First-principles data

DFT-r2SCAN predicts that C substituting for Si at the Σ11 (113)[1-10] symmetric tilt grain boundary in fluorite CoSi2 (1.07 solute atoms per nm²) (remark: not checked against measurements) has a segregation energy from the same sort of site in bulk CoSi2 (negative if bound) at the most stable site of -1.40 eV.